DFT results

1. reaction of [TeCl2(OH)2(H2O)] with H⁺ and Cl⁻ in water to give [TeCl3(OH)(H2O)] and H2O: PBE0-D3(BJ)/SMD//B3LYP-D4 with no outer waters and a literature proton hydration energy (remark: not checked against measurements, and ωB97M-V/SMD's mean absolute error on binding constants is 8.1 log units) log10 of the equilibrium constant at 25 °C 5.6
2. the aqueous equilibrium [Hf(OH)2(H2O)6]²⁺ + C6H6O2 ⇌ [Hf(C6H5O2)(OH)(H2O)5]²⁺ + 2 H2O, ligand, in any protonation state: catecholate: ωB97M-V/C-PCM//B3LYP-D4 with no outer waters (remark: not checked against measurements, and ωB97M-V/SMD's mean absolute error on binding constants is 8.1 log units) log10 of the equilibrium constant at 25 °C 3.2
3. the aqueous equilibrium [NbO(OH)4(H2O)]⁻ + Cl⁻ + H⁺ ⇌ [NbOCl(OH)3(H2O)]⁻ + H2O: DLPNO-CCSD(T)/CBS//B3LYP-D4 plus ωB97M-V/SMD solvation with no outer waters and a literature proton hydration energy (remark: not checked against measurements, and ωB97M-V/SMD's mean absolute error on binding constants is 8.1 log units) log10 of the equilibrium constant at 25 °C 13.3
4. complexation reaction [MoO4]²⁻ + C6H6O = [MoO3(C6H5O)(OH)]²⁻ in water, ligand, in any protonation state: phenolate: ωB97M-V/C-PCM//B3LYP-D4 with no outer waters (remark: not checked against measurements, and ωB97M-V/SMD's mean absolute error on binding constants is 8.1 log units) log10 of the equilibrium constant at 25 °C -8.5